When AgNO<sub>3</sub> (space group R3c) is calculated with r²SCAN, the density is 4.49 g/cm³ and the cohesive energy is 3.53 eV/atom. When AgNO3 (orthorhombic, Pbca) is measured, the density is 4352 kg/m³, or 4.352 g/cm³ (293 K).

We ran r2SCAN+rVV10 on TlBiO<sub>2</sub>Br (space group P4/mmm) and found that its density is 8.82 g/cm³, its energy above competing phases is 1 meV/atom and its cohesive energy is 3.57 eV/atom.

When β-Ca(BH<sub>4</sub>)<sub>2</sub> (space group P4<sub>2</sub>/m) is calculated with r²SCAN, the density is 1.18 g/cm³, the energy above competing phases is 9 meV/atom and the cohesive energy is 3.41 eV/atom. In experiments on Ca(BH4)2 (phase not stated), the density is 1.069 g/cm³.

We ran PBE on TiFe<sub>6</sub>Co<sub>3</sub> (space group P4/mmm) and found that its density is 7.82 g/cm³, its energy above competing phases is 30 meV/atom, its cohesive energy is 5.09 eV/atom and its states at Fermi level is 0.54 per eV per atom.